{"compound": "chalcopyrite magnesium silicon phosphide", "method": "r2SCAN", "atomization energy per atom [eV per atom]": 3.82}
{"compound": "LiOH", "space_group": "P4/nmm", "system": "on the r2SCAN+rVV10 structure", "method": "AFQMC", "atomization energy per atom [eV per atom]": 3.93, "experimental value": "cohesive energy = 263.68 kcal/mol (single crystal, 0 K)"}
{"compound": "rubidium iron molybdate", "space_group": "P-3m1, trigonal", "method": "r²SCAN+rVV10", "atomization energy per atom [eV per atom]": 5.47}
{"compound": "Al5Co2", "space_group": "P63/mmc, hexagonal", "method": "r2SCAN", "atomization energy per atom [eV per atom]": 4.32}